Within RPA+ on HSE06's orbitals, N diffusing interstitially in hafnium oxide (HfO2) (monoclinic, q=+3) (remark: In earlier runs, with structures that HSE06 relaxed itself, its barrier was 1.56 eV, so r2SCAN's may not suit this or the later methods; this method missed its lab check) is found to have a ΔE_m for migration in the (1 0 0) plane of 1.68 eV.
Ru diffusing interstitially in boron nitride (BN) [F-43m, No. 216] (zinc-blende, q=+2) was studied in r2SCAN meta-GGA, where its migration barrier for 3D diffusion equals 3.70 eV.
Within r2SCAN meta-GGA, B migration by the interstitial mechanism in MgO (rock-salt, charge +3) (remark: this method missed its lab check) is found to have an activation energy for 3D migration of 2.61 eV.
Within r2SCAN meta-GGA, Cl diffusing interstitially in strontium titanate (SrTiO3) (tetragonal, q=-1) (remark: this method missed its lab check) is found to have an activation energy for 3D migration of 1.63 eV.
Within r2SCAN meta-GGA, W diffusing interstitially in silicon carbide (SiC) (4H, q=0) (remark: this method missed its lab check) is found to have a ΔE_m for migration in the (0 0 1) plane of 2.94 eV.
Within r2SCAN meta-GGA, H diffusing interstitially in beryllium oxide (BeO) (wurtzite, q=-1) (remark: this method missed its lab check) is found to have a ΔE_m for migration in the (0 0 1) plane of 1.37 eV.
B diffusing interstitially in hafnium silicate (HfSiO4) (zircon-type, q=-1) was studied in HSE06 hybrid DFT (remark: this method missed its lab check), where its barrier height for migration in the [0 1 0] direction equals 1.34 eV.
Within HSE06 on a learned potential's paths, Cu vacancy hopping in rhombohedral copper scandium oxide (ion charge: 1, path: the easiest) is found to have a migration barrier E_m of 1.13 eV.